| compound | symmetry | system | functional | result |
|---|---|---|---|---|
| tetragonal Tm$_2$Cu$_2$In | P4/mbm | (110) surface plane, outermost layer half a layer of Tm, subsurface 2 In and, on the other side, outermost layer half a layer of Tm, subsurface Cu | r2SCAN | avg. surface energy γ$_s$ 1.45 J m⁻²; average tensile surface stress (τ$_{11}$ + τ$_{22}$)/2 0.9 N/m |
| Sr2InNbO6 | P21/c | (001) surface, ending in 2 O over InNb and, on the other side, ending in O over 2 Sr | r2SCAN | avg. surface energy γ$_s$ 1.21 J m⁻²; energy of filled surface states above the top of the valence band 0.64 eV; average tensile surface stress (τ$_{11}$ + τ$_{22}$)/2 1.4 N/m |
| hexagonal ZrFe$_6$P$_4$ | P-6m2 | (0001) surface plane, outermost layer ZrFe$_3$P, subsurface Fe$_3$P$_3$ and, on the other side, outermost layer Fe$_3$P$_3$, subsurface ZrFe$_3$P | r2SCAN | avg. surface energy γ$_s$ 2.25 J m⁻²; average tensile surface stress (τ$_{11}$ + τ$_{22}$)/2 -1.1 N/m |
| orthorhombic CaAuSn | Imm2 | (011) surface plane, outermost layer Au, subsurface Ca and, on the other side, outermost layer CaSn, subsurface Au | r2SCAN | avg. surface energy γ$_s$ 0.69 J m⁻²; average tensile surface stress (τ$_{11}$ + τ$_{22}$)/2 0.4 N/m |
| tetragonal MgIr$_4$ZnGa$_2$ | P4/mmm | (101) surface plane, outermost layer MgZn, subsurface 2 Ir and, on the other side, outermost layer 2 Ir, subsurface 2 Ga | r2SCAN | avg. surface energy γ$_s$ 2.46 J m⁻²; average tensile surface stress (τ$_{11}$ + τ$_{22}$)/2 2.8 N/m |
| cubic Sc$_6$Ru$_7$Al$_{16}$ | Fm-3m | (110) surface plane, outermost layer half a layer of Al, subsurface 2 Sc and, on the other side, outermost layer half a layer of Al, subsurface Sc$_2$Ru$_3$Al$_8$ | r2SCAN | avg. surface energy γ$_s$ 1.88 J m⁻²; average tensile surface stress (τ$_{11}$ + τ$_{22}$)/2 1.7 N/m |
| tetragonal ScZr$_6$In | P4/mmm | (101) surface plane, outermost layer half a layer of Zr, subsurface ZrIn and, on the other side, outermost layer half a layer of Zr, subsurface ScZr | r2SCAN | avg. surface energy γ$_s$ 1.79 J m⁻²; average tensile surface stress (τ$_{11}$ + τ$_{22}$)/2 1.5 N/m |
| hexagonal BaMg$_6$Ag$_4$ | P-6m2 | (0001) surface plane, outermost layer BaMg$_3$Ag, subsurface Mg$_3$Ag$_3$ and, on the other side, outermost layer Mg$_3$Ag$_3$, subsurface BaMg$_3$Ag | r2SCAN | avg. surface energy γ$_s$ 0.76 J m⁻²; average tensile surface stress (τ$_{11}$ + τ$_{22}$)/2 0.4 N/m |
| Y4Ag2GaAl | R-3m | (0001) surface, ending in Ag over Y and, on the other side, ending in Y over Ga | r2SCAN | avg. surface energy γ$_s$ 1.17 J m⁻²; average tensile surface stress (τ$_{11}$ + τ$_{22}$)/2 1.2 N/m |
| orthorhombic Sr$_3$VO$_6$ | Cmc2$_1$ | (110) surface plane, outermost layer O, subsurface Sr and O | r2SCAN | avg. surface energy γ$_s$ 0.62 J m⁻²; empty surface state depth below E$_C$ 0.50 eV; average tensile surface stress (τ$_{11}$ + τ$_{22}$)/2 0.5 N/m |
| stannite-type CuZn$_2$InSe$_4$ | - | (110) surface plane, outermost layer Se, subsurface 2 Zn and, on the other side, outermost layer CuInSe$_2$, subsurface Se | r2SCAN | avg. surface energy γ$_s$ 0.42 J m⁻²; average tensile surface stress (τ$_{11}$ + τ$_{22}$)/2 0.2 N/m |
| tetragonal YPt$_5$Al$_2$ | I4/mmm | (001) surface plane, outermost layer 2 Pt, subsurface 2 Al and, on the other side, outermost layer YPt, subsurface 2 Pt | r2SCAN | avg. surface energy γ$_s$ 1.66 J m⁻²; average tensile surface stress (τ$_{11}$ + τ$_{22}$)/2 3.5 N/m |
| orthorhombic BaMgInAl$_2$ | Imm2 | (011) surface plane, outermost layer Ba, subsurface Al and, on the other side, outermost layer Mg, subsurface In | r2SCAN | avg. surface energy γ$_s$ 0.84 J m⁻²; average tensile surface stress (τ$_{11}$ + τ$_{22}$)/2 1.0 N/m |
| tetragonal Ti$_5$Si$_3$ | I4/mcm | (110) surface plane, outermost layer half a layer of Si, subsurface 2 Ti and, on the other side, outermost layer half a layer of Si, subsurface Ti$_4$Si$_2$ | r2SCAN | avg. surface energy γ$_s$ 2.29 J m⁻²; average tensile surface stress (τ$_{11}$ + τ$_{22}$)/2 1.3 N/m |
| tetragonal Sc$_3$Pt$_2$Au | P4/mmm | (100) surface plane, outermost layer Pt$_2$Au, subsurface 3 Sc and, on the other side, outermost layer 3 Sc, subsurface Pt$_2$Au | r2SCAN | avg. surface energy γ$_s$ 1.74 J m⁻²; average tensile surface stress (τ$_{11}$ + τ$_{22}$)/2 0.8 N/m |
| orthorhombic VCr$_2$AlB$_4$ | Pmmm | (010) surface plane, outermost layer VCr$_2$, subsurface AlB$_4$ and, on the other side, outermost layer AlB$_4$, subsurface VCr$_2$ | r2SCAN | avg. surface energy γ$_s$ 3.34 J m⁻²; average tensile surface stress (τ$_{11}$ + τ$_{22}$)/2 0.9 N/m |